Simulation summary

| formula | space group | method | remark | result | measured |
|---|---|---|---|---|---|
| A-site-ordered perovskite BiCu3Mn4O12 | - | r²SCAN+U | - | elastic tensor component C11 344 GPa; elastic tensor component C12 149 GPa; elastic tensor component C44 107 GPa | - |
| ScPd4Ag | C2/m | r2SCAN meta-GGA | - | spectral reflectance R(λ) at 450 nm 56 %; spectral reflectance R(λ) at 550 nm 57 %; spectral reflectance R(λ) at 633 nm 55 %; spectral reflectance R(λ) at 650 nm 55 % | - |
| Ca4ScZn5 | P4/mmm | r2SCAN meta-GGA | - | number of electrons in occupied 3d states per Sc atom 2.2; band center ε_3d − E_F of occupied Sc states -1.40 eV; number of electrons in occupied 3d states per Zn atom 10; band center ε_3d − E_F of occupied Zn states -7.17 eV | - |
| CaY2Ag2 | P4/mbm | r2SCAN meta-GGA | - | N(E_F) 1.07 per eV per atom | - |
| W2RhPt | Cmmm | r2SCAN meta-GGA | - | plasma energy ħω_p 6.21 eV; rms Fermi velocity ⟨v_F²⟩^(1/2) 6.11 ×10⁵ m/s; product of resistivity and mean free path 8.90 ×10⁻¹⁶ Ω m²; minimum plasma frequency 5.45 eV; largest intraband plasma frequency 7.14 eV; ρλ product along the best axis 7.15 ×10⁻¹⁶ Ω m² | - |
| Ba2(C2O4)2·7H2O | C2/c | r²SCAN+rVV10 | - | elastic shear modulus 13.2 GPa; Young's modulus E 35.7 GPa; ν 0.36; calculated density 2.81 g cm⁻³; inverse volume compressibility 37.8 GPa; A_U 0.88 | - |
| CaTi2S4 | C2/m | r2SCAN meta-GGA | - | number of electrons in occupied 3d states per Ti atom 2.7; band center ε_3d − E_F of occupied Ti states -2.86 eV; number of electrons in occupied 3p states per S atom 4.9; band center ε_3p − E_F of occupied S states -3.78 eV | - |
| BaMg2RuGa | P4/mmm | r2SCAN meta-GGA | - | elastic tensor component C11 120 GPa; elastic tensor component C12 15.0 GPa; elastic tensor component C13 18.0 GPa; elastic tensor component C33 159 GPa; elastic tensor component C44 15.8 GPa; elastic tensor component C66 12.6 GPa | - |
| SrRuSi3 | I4mm | r2SCAN meta-GGA | metallic, and in good metals electrons carry most of the heat | carrier thermal conductivity at room temperature according to the Wiedemann–Franz law 23 W m⁻¹ K⁻¹; bulk-to-shear modulus ratio 2.67; P-wave velocity V_P 5.60 km s⁻¹; transverse elastic wave velocity v_t 2.80 km s⁻¹; v_m 3.14 km s⁻¹; θ_Debye 356 K; κ_L,min 0.90 W m⁻¹ K⁻¹ | - |
| CsTl2AgCl4 | Cmcm | r²SCAN with spin–orbit coupling | - | r2SCAN E_g w/ SOC 3.00 eV | - |
| Mg2RhIn3 | P63/mmc | r2SCAN meta-GGA | - | principal EFG component V_zz at the Mg site -0.02 ×10²¹ V/m²; principal EFG component V_zz at the In site -10.8 ×10²¹ V/m²; η of the EFG at In 0.86; absolute value of eQV_zz/h at the indium nucleus 202 MHz; highest-frequency In NQR line 31.5 MHz | - |
| La4MgSi3O13 | P6_3 | r2SCAN meta-GGA | - | Bader volume averaged over La sites 18.1 Å³; Bader volume averaged over Mg sites 5.3 Å³; Bader volume averaged over Si sites 2.8 Å³; Bader volume averaged over O sites 14.7 Å³ | - |
| NaTlMnBr4 | P2_1/m | r²SCAN+U+rVV10 | - | distance between the nearest manganese and bromine atoms 2.48 Å; distance between the nearest sodium and bromine atoms 2.92 Å; distance between the nearest thallium and bromine atoms 3.20 Å | - |
| RbIrSbO6 | P312 | r2SCAN meta-GGA | - | absolute local spin moment on Ir including SOC 0.99 μB; absolute local spin moment on O including SOC 0.17 μB | - |
| TlCeP2S6 | P2_1/c | r2SCAN meta-GGA | - | elastic tensor component C44 20.7 GPa; elastic tensor component C55 10.2 GPa; elastic tensor component C66 8.4 GPa; elastic tensor component C15 -1.4 GPa; elastic tensor component C25 -3.5 GPa; elastic tensor component C35 -4.2 GPa | - |
| Ba3BN3 | P4/mmm | r²SCAN with spin–orbit coupling | - | r2SCAN E_g w/ SOC 0.75 eV | - |
| LiAuGa2S4 | I-4 | r2SCAN meta-GGA | - | energy above the convex hull 46 meV atom⁻¹; cohesive energy of the solid 3.64 eV atom⁻¹; calculated density 4.77 g cm⁻³; formation enthalpy with spin-orbit coupling -0.822 eV atom⁻¹ | - |
| PdZn2 | Cmcm | r2SCAN meta-GGA | - | ρλ product along the least favorable axis 14.6 ×10⁻¹⁶ Ω m² | - |
| V2O5 | P2_1/c | r²SCAN+rVV10 | - | elastic shear modulus 33.6 GPa; Young's modulus E 75.6 GPa; ν 0.12; calculated density 3.54 g cm⁻³; inverse volume compressibility 33.0 GPa; A_U 0.58 | V2O5 (Pmmn): density 3.357 g/cm³, bulk modulus 50 GPa |
| K2AgF5 | C2/c | r2SCAN meta-GGA | - | m_h* along b 20 m₀; hole effective mass m_h* at 7° from [001] 38 m₀ | - |
| Sc2CrC3 | Pbam | r2SCAN meta-GGA | - | ρλ product along the least favorable axis 46.9 ×10⁻¹⁶ Ω m²; spin polarisation of the current 8 % | - |
| HfMnAs2 | P-3m1 | r2SCAN meta-GGA | - | plasma energy ħω_p 3.22 eV; rms Fermi velocity ⟨v_F²⟩^(1/2) 5.28 ×10⁵ m/s; product of resistivity and mean free path 26.2 ×10⁻¹⁶ Ω m²; minimum plasma frequency 2.47 eV; largest intraband plasma frequency 3.54 eV; ρλ product along the best axis 22.5 ×10⁻¹⁶ Ω m² | - |
| La6Mg23Ge | Fm-3m | r2SCAN meta-GGA | - | interband ε_2 at 3 eV 9.3; interband ε_2 at 5 eV 2.8 | - |
| CsGaGeSe3 | Cmcm | HSE06 hybrid DFT | - | theoretical energy band gap 1.01 eV | - |
| SrAu2ZnIn | I-4m2 | r2SCAN meta-GGA | - | ρλ product along the least favorable axis 17.8 ×10⁻¹⁶ Ω m² | - |
| Y3Te2S | I4/mmm | r²SCAN+rVV10 | - | unscreened free-carrier plasma energy ħω_p 3.89 eV; lowest principal unscreened plasma frequency 0.99 eV; energy of the lowest-lying plasmon 2.24 eV; width of the transparent region above the plasmon frequency 0.00 eV; localised surface plasmon Q factor (−ε_1/ε_2) for 633 nm light 0.39; solar absorptance of an opaque sample 46 % | - |
| Au2CdAt4 | I-42m | r²SCAN+rVV10 shifted to the HSE06 gap | - | theoretical optical absorption onset relative to E_g 0.03 eV; direct absorption onset at α = 10 μm⁻¹ 2.37 eV; α_dir(589 nm) 8.2 per μm; maximum theoretical PV efficiency for a 0.5-micrometer-thick absorber (direct absorption only) 27.3 % | - |
| Li4TcH5 | I4/m | r²SCAN shifted to the HSE06 gap | - | n_o(589 nm) 2.51; n_c(589 nm) 2.45 | - |
| NiAl2O4 | Cm | r²SCAN+U | - | electron effective mass 20.00 m₀ | - |
| LiNbOsGe | F-43m | r2SCAN meta-GGA | - | distance between the nearest lithium and germanium atoms 2.65 Å; distance between the nearest lithium and niobium atoms 2.65 Å; distance between the nearest niobium and osmium atoms 2.65 Å | - |
| K3Mo2O7Br | P63/mmc | r2SCAN meta-GGA | - | principal EFG component V_zz at the Mo site -0.069 ×10²¹ V/m²; η of the EFG at Mo 0.00; absolute value of eQV_zz/h at the molybdenum nucleus 0.037 MHz; highest-frequency Mo NQR line 0.011 MHz; principal EFG component V_zz at the Br site 0.65 ×10²¹ V/m²; η of the EFG at Br 0.00 | - |
| Mo2Fe3Co | P6_3/mmc | r2SCAN meta-GGA | - | ρλ product along the least favorable axis 15.5 ×10⁻¹⁶ Ω m²; spin polarisation of the current 24 % | - |